Computed values

Pr2InGe2 (space group P4/mbm) by DFT-r2SCAN => bulk modulus 66 GPa
Ho4SnSe3 (space group I4/mmm, #139) by r²SCAN+rVV10 => bulk modulus 81 GPa
La5SnSe4 (space group I4/m, #87) by r²SCAN+rVV10 => bulk modulus 68 GPa
PtSnTe (space group P2_13, #198) by DFT-r2SCAN => bulk modulus 107 GPa
MgRuGa (space group Cmcm, #63) by DFT-r2SCAN => bulk modulus 75 GPa
L21 Ni2VGa by DFT-r2SCAN => bulk modulus 207 GPa
SrZnOS (space group P63mc) by DFT-r2SCAN => bulk modulus 70 GPa
GeAsSe (space group P222_1, #17) by r²SCAN+rVV10 => bulk modulus 25 GPa
ordered AgGaTe1.5S0.5 (space group C2, #5) by r²SCAN+rVV10 => bulk modulus 49 GPa
Ni2HTeO6 (space group P1, #1) by DFT-r2SCAN => bulk modulus 114 GPa
KCu2Se2 (space group I4/mmm, #139) by DFT-r2SCAN => bulk modulus 38 GPa
Sc5MgAl4 (space group P4/mmm, #123) by DFT-r2SCAN => bulk modulus 74 GPa
NaLiBi (space group P-62m) by r²SCAN+rVV10 => bulk modulus 28 GPa
KHS2O7 (potassium hydrogen pyrosulfate) (space group P2_1/c, #14) by DFT-r2SCAN => bulk modulus 17 GPa
BaPd2P4 (space group I4/mmm) by DFT-r2SCAN => bulk modulus 96 GPa
Cd4Te3Se (space group Pmm2) by DFT-r2SCAN => bulk modulus 43 GPa
ScZr7 (space group Immm, #71) by DFT-r2SCAN => bulk modulus 85 GPa
In9As8N (space group P1, #1) by DFT-r2SCAN => bulk modulus 62 GPa
NbRhP (space group Pnma, #62) by r²SCAN+rVV10 => bulk modulus 253 GPa
MgFeGaO4 (space group Imma) by DFT-r2SCAN => bulk modulus 179 GPa
Na4SiSe4 (space group Pnma, #62) by r²SCAN+rVV10 => bulk modulus 23 GPa
ScHf3N2 (space group P-3m1, #164) by DFT-r2SCAN => bulk modulus 158 GPa
RbScHBP2O9 (space group P-1) by DFT-r2SCAN => bulk modulus 60 GPa
Nb2PtTe6 (space group C2/m, #12) by r²SCAN+rVV10 => bulk modulus 42 GPa
PdAuIn2 (space group Fm-3m) by r²SCAN+rVV10 => bulk modulus 119 GPa
HfNi5 (space group F-43m, #216) by DFT-r2SCAN => bulk modulus 205 GPa
YbCl2 (ytterbium dichloride) (space group Pbca, #61) by DFT-r2SCAN => bulk modulus 37 GPa
alpha-NbPt3 by DFT-PBEsol => bulk modulus 283 GPa
Bi2SbS4Br (space group C2/m, #12) by r²SCAN+rVV10 => bulk modulus 50 GPa
Y4HfN5 (space group Immm, #71) by DFT-r2SCAN => bulk modulus 189 GPa
Y2Zn3 (space group Cmmm) by DFT-r2SCAN => bulk modulus 64 GPa
BaZnGe (space group P6_3/mmc, #194) by r²SCAN+rVV10 => bulk modulus 48 GPa